Computed values

- dried a-SiO<sub>2</sub> substrate with strained Si exposed at the surface and free OH at 1.4 groups/nm², reaction AsH3 → AsH2* + H* (opening one of the surface's Si-O bonds), 1.45 nm² supercell, gas pressure 10 Pa: transition-state theory on optB88-vdW//r²SCAN+rVV10 (remark: r2SCAN+rVV10 missed its lab check on sticking probabilities; one patch of a glass that a learned potential made; the slab has a lower form; with estimated vibrations) decadic logarithm of the rate coefficient in s⁻¹ for reaction out of the adsorbed state at 250 °C 1.4
- bare TiN(100), reaction Si(nBu)(OH)3 → Si(nBu)(OH)2* + OH* (Si(nBu)(OH)3 = butyltrihydroxysilane), 1.16 nm² cell, gas at 10 Pa: transition-state theory on optB88-vdW//r²SCAN+rVV10 (remark: r2SCAN+rVV10 missed its lab check on sticking probabilities; with estimated vibrations) decadic logarithm of the rate coefficient in s⁻¹ for reaction out of the adsorbed state at 250 °C 7.0
- a-Al<sub>2</sub>O<sub>3</sub> with a surface OH coverage of 7.2 per nm², reaction O-[C3H9Si]* + MoO2Cl2 → O-MoOCl2(O[C3H9Si])* at a full inhibitor layer of (diethylamino)trimethylsilane (bound by SiMe3(NEt2) + H* → SiC3H9* + C4H11N; 2.7 per nm²), 1.11 nm² supercell, gas pressure 10 Pa: transition-state theory on HSE06-D3(BJ)//r²SCAN+rVV10 (remark: not checked against measurements; one patch of a glass that a learned potential made; the slab has a lower form; with estimated vibrations) decadic logarithm of the rate coefficient in s⁻¹ for reaction out of the adsorbed state at 400 °C 1.8
- NH<sub>2</sub>/NH-terminated amorphous Si<sub>3</sub>N<sub>4</sub> (4.3 NH<sub>2</sub>/nm², 4.3 NH/nm²), reaction Ru(tmm)(CO)3 → Ru(tmm)(CO)2* + CO (Ru(tmm)(CO)3 = tricarbonyl(trimethylenemethane)ruthenium) at a full inhibitor layer of methanesulfonic acid (bound by MeSO3H + NH2* → CH3SO3* + NH3; 3.4 per nm²), less one molecule per cell,, 1.16 nm² supercell, gas pressure 10 Pa: transition-state theory on rev-vdW-DF2//r²SCAN+rVV10 (remark: not checked against measurements; an unconfirmed saddle; its edge-sharing tetrahedra may be unusually reactive; one patch of a glass that a learned potential made; the slab has a lower form; with estimated vibrations) decadic logarithm of the rate coefficient in s⁻¹ for reaction out of the adsorbed state at 250 °C -5.7
- clean (10-10) surface of ruthenium, reaction SiMe3(NMe2) → SiMe3* + NMe2* (SiMe3(NMe2) = (dimethylamino)trimethylsilane), 0.92 nm² supercell, gas pressure 10 Pa: transition-state theory on rev-vdW-DF2//r²SCAN+rVV10 (remark: this method missed its lab check on sticking probabilities; its electronic state is in doubt; r2SCAN+rVV10's magnetism here may be an artefact; with estimated vibrations) decadic logarithm of the rate coefficient in s⁻¹ for reaction out of the adsorbed state at 250 °C 3.0
- wurtzite-type CoO(0001) surface with a bridging OH coverage of 5.7 nm⁻² (model of the native oxide of Co), reaction BuSH → SBu* + H* (by S-H scission; BuSH = butanethiol), 1.40 nm² supercell, gas pressure 10 Pa: transition-state theory on HSE06-D3(BJ)//r²SCAN+rVV10 (remark: r2SCAN+rVV10 missed its lab check on sticking probabilities; a lower path may exist; an unconfirmed saddle; includes a rearrangement of the surface; with estimated vibrations) decadic logarithm of the rate coefficient in s⁻¹ for reaction out of the adsorbed state at 250 °C 10.4
- bare W(110), reaction [C2H5S]* + HfCp(NMe2)3 → NMe2* + [C2H5S]Hf(C5H5)(NMe2)2 (HfCp(NMe2)3 = (cyclopentadienyl)tris(dimethylamido)hafnium) at a full inhibitor layer of ethanethiol (bound by EtSH → C2H5S* + ½ H2; 6.1 per nm²), 1.48 nm² cell, gas at 10 Pa: transition-state theory on rev-vdW-DF2//r²SCAN+rVV10 (remark: not checked against measurements; from a constrained structure, not a true saddle; with estimated vibrations) decadic logarithm of the rate coefficient in s⁻¹ for reaction out of the adsorbed state at 250 °C -52.6
- hydroxylated m-ZrO<sub>2</sub>(-111) surface (4.5 bridging OH/nm²), reaction hexyne → C6H10* (in which its C bonds to the surface's O; hexyne = 3-hexyne), 1.33 nm² supercell, gas pressure 10 Pa: transition-state theory on rev-vdW-DF2//r²SCAN+rVV10 (remark: this method missed its lab check on sticking probabilities; with estimated vibrations) decadic logarithm of the rate coefficient in s⁻¹ for reaction out of the adsorbed state at 250 °C -0.5